DFT results

AsGaAlP3 in P3m1, #156
functional: PET-OMat-S (machine-learned potential)
remark: without LO-TO splitting
highest zone-center phonon frequency: 439 cm-1

B2 MnZn in Pm-3m, -3.6% biaxial strain in the (001) plane, other dimensions held
functional: DFT (PBE)
net magnetic moment: 0.00 μB/atom

Co-Pd compound CoPd in P-6m2, #187, same cell size and shape as CoAg
functional: WC
density of states within about 0.2 eV of the Fermi level: 1.127 states/eV per atom
mean Fermi velocity: 3.264 10⁵ m/s
spin polarisation near the Fermi level: -71.90 %
largest spin moment on one atom: 1.990 μB
expt.: unstrained CoPd (phase not stated): ordered moment = 2 μB (for Co, neutron diffraction)

kalsilite (AlKSiO4) in P6_3, #173, (11-20) in-plane biaxial strain of -3%, no out-of-plane cell relaxation
functional: PET-OMAD-S (machine-learned potential)
energy relative to the unstrained cell: 14.61 meV/atom
mean in-plane stress, positive in tension: -5.653 GPa

In8Se5S3 in P3m1, #156
functional: MACE-MPA-0+D3(BJ) (machine-learned potential)
elastic constant C44: 11.03 GPa

GaMnS2I in P2/m, #10
functional: DFT (PBE)
remark: doubtful: it includes the strain energy of another functional's geometry
formation energy: -0.42 eV/atom

BiHfSrKO6 in P4_2/mmc, #131
functional: SevenNet-0 (machine-learned potential)
formation energy: -2.26 eV/atom

Fe2PtNi9 in P4/mmm, +4.5% biaxial strain in the (100) plane
functional: revTPSS
density of states within about 0.4 eV of the Fermi level: 1.022 states/eV per atom
spin polarisation near the Fermi level: -55.25 %
largest spin moment on one atom: 2.918 μB

WMoCo6 in P-6m2, -1% uniaxial strain along [11-20]
functional: EAM (force field)
energy relative to the unstrained cell: -22.47 meV/atom
uniaxial stress, positive in tension: 9.343 GPa

titanium vanadium tungsten nitride (TiV2WN4) in Pmm2, #25, +1.6% (001) biaxial strain
functional: DFT (PBE)
remark: doubtful
density of states within about 0.2 eV of the Fermi level: 0.133 states/eV per atom

ZnMgNF in P-6m2, #187
functional: SevenNet-0 (machine-learned potential)
remark: without LO-TO splitting
highest zone-center phonon frequency: 415 cm-1

Ag-In compound AgIn in Pm, #6, +1.6% (001) biaxial strain
functional: DFT (PBEsol)
volume: 20.2 Å³/atom

W3Nb2C2N3 in Pm, #6
functional: TPSS
density of states within about 0.2 eV of the Fermi level: 0.189 states/eV per atom

θ-Al2Cu in I4/mcm
functional: DFT (PBEsol)
lattice constant a: 5.996 Å
lattice constant c: 4.832 Å
density: 4.492 g/cm³
mean distance to the nearest neighbour: 2.511 Å
expt.: a = 6.07, c = 4.89 Å (khatyrkite, X-ray diffraction), density = 4.34 g/cm³ (θ, tetragonal)

zinc-blende CdSe in F-43m
functional: HSE06 hybrid DFT
calculated band gap: 1.23 eV
expt.: band gap = 1.7 eV (zincblende, 300 K)

FeCo7 in P4/mmm, -0.5% uniaxial strain along [100]
functional: SevenNet-0 (machine-learned potential)
volume: 10.9 Å³/atom

rhombohedral lithium niobate in R3c, #161, uniaxial ε_[11-20] = +2.4%, ε_⊥ = 0
functional: DFT (PBE)
mean distance to the nearest neighbour: 1.929 Å
shortest distance from Nb to its first shell of neighbours: 1.876 Å
longest distance from Nb to its first shell of neighbours: 1.899 Å

scandium indium nitride (Sc6InN7) in R-3m, #166, -2% (0001) biaxial strain
functional: DFT (PBEsol)
lattice constant a: 3.124 Å
lattice constant c: 54.88 Å
density: 5.182 g/cm³
mean distance to the nearest neighbour: 2.220 Å
shortest distance from In to its first shell of neighbours: 2.278 Å
longest distance from In to its first shell of neighbours: 2.278 Å

2H-tungsten disulfide in P6_3/mmc, #194
functional: r2SCAN meta-GGA
remark: doubtful: it includes the strain energy of another functional's geometry
formation energy: -0.94 eV/atom
expt.: formation enthalpy = -259.4 kJ/mol (hexagonal, 298 K)

hafnium zirconium sulfide (HfZrS4), freestanding sheet, in-plane strain: +1.5%, biaxial
functional: DFT (PBEsol)
energy relative to the unstrained cell: 4.886 meV/atom
mean in-plane stress, positive in tension: 1.352 N/m

Li-Co-Sc compound LiCoSc2 in Fm-3m, #225, same cell size and shape as LiRhSc2
functional: SevenNet-0 (machine-learned potential)
lowest optical phonon at the zone centre (negative if imaginary): 57.38 cm⁻¹

FeMnC2O6 in R-3, #148
functional: PET-OMat-S (machine-learned potential)
elastic constant C44: 37.93 GPa
Poisson's ratio (Hill average): 0.297
longitudinal speed of sound in a polycrystal: 6.689 km/s
transverse speed of sound in a polycrystal: 3.594 km/s
elastic Debye temperature: 545.8 K

gallium aluminum nitride (GaAl7N8) in Pmm2, #25
functional: DFT (PBEsol)
lattice constant a: 3.107 Å
lattice constant b: 6.213 Å
lattice constant c: 8.779 Å
density: 3.632 g/cm³
mean distance to the nearest neighbour: 1.896 Å
shortest distance from Ga to its first shell of neighbours: 1.937 Å

Be4I5Br3 in P1, at 1 GPa
functional: PBE+D3(BJ)
remark: doubtful
mean electron effective mass: 0.49 m_e